Compound; Symmetry; System; Theory; Remark; Result
In; -; (111) film, about 10 Å thick, with Pb for the outermost In; PBE+SOC; doubtful; density of states within about 0.2 eV of the Fermi level 0.439 states/eV per atom
titanium disilicide; -; thin film exposing the (001) face, ~7 Å thick, outermost Si replaced by Sn; PBEsol; -; density of states within about 0.2 eV of the Fermi level 0.583 states/eV per atom
cobalt nickel silicide Co2NiSi6; Immm, no. 71; (100) face, 5.7 Å thick; LDA; -; density of states within about 0.2 eV of the Fermi level 0.504 states/eV per atom
hafnium ditelluride; P-3m1, no. 164; freestanding sheet, 5-layer stack; PBE+D3(BJ); -; density of states within about 0.2 eV of the Fermi level 0.287 states/eV per atom
tungsten molybdenum oxide WMoO5; Amm2, no. 38; (010) face, 7.5 Å thick; vdW-DF2; doubtful; density of states within about 0.2 eV of the Fermi level 0.333 states/eV per atom
Cu2MnSn; Ama2; (100) surface, 4.3 Å film; PBEsol; not the ground state; "density of states within about 0.2 eV of the Fermi level 0.624 states/eV per atom; spin polarisation near the Fermi level -26.65 %; largest spin moment on one atom 3.557 μB"
La-Ag-Al compound LaAgAl3; I4mm, no. 107; (100) face, 6.6 Å thick; LDA; -; density of states within about 0.2 eV of the Fermi level 0.573 states/eV per atom
LaRu2P2; I4/mmm; (101) surface, 3.8 Å film; PBE; -; density of states within about 0.2 eV of the Fermi level 1.136 states/eV per atom
Th-Cu compound Th2Cu; I4/mcm, no. 140; (101) face, 6.7 Å thick; PBEsol; -; density of states within about 0.2 eV of the Fermi level 1.405 states/eV per atom
Fe-Sn compound Fe3Sn; -; thin film exposing the (0001) face, thickness ≈ 8 Å; PBE; -; "density of states within about 0.2 eV of the Fermi level 0.714 states/eV per atom; spin polarisation near the Fermi level -26.02 %; largest spin moment on one atom 2.380 μB"
α-tungsten; -; -; PBEsol; -; "density of states within about 0.2 eV of the Fermi level 0.453 states/eV per atom; mean Fermi velocity 8.066 10⁵ m/s"
Hg2PBr; R3m, no. 160; freestanding sheet, 3-layer stack; LDA; -; density of states within about 0.2 eV of the Fermi level 0.127 states/eV per atom
titanium chromium nitride Ti2CrN3; I4/mmm, no. 139; -; LDA; -; "density of states within about 0.2 eV of the Fermi level 0.374 states/eV per atom; spin polarisation near the Fermi level -7.04 %; largest spin moment on one atom 2.130 μB"
Ta-W-Mo compound Ta2W2Mo; Cm, no. 8; (010) face, 6.7 Å thick; r2SCAN+rVV10; doubtful; density of states within about 0.2 eV of the Fermi level 0.836 states/eV per atom
Pb2PF; R-3m; -; LDA; -; density of states within about 0.2 eV of the Fermi level 0.044 states/eV per atom
rhodium metal; -; thin film exposing the (111) face, ~11 Å thick, outermost Rh replaced by Au; LDA; -; density of states within about 0.2 eV of the Fermi level 1.149 states/eV per atom